Calculated properties

Q: What does GGA-PBE give for rhombohedral CdPbS2 (R-3m, rhombohedral)?
A: The bulk modulus B_0 is 62 GPa.

Q: What does GGA-PBE give for 2H-Si0.5Ge0.5?
A: The bulk modulus B_0 is 75 GPa.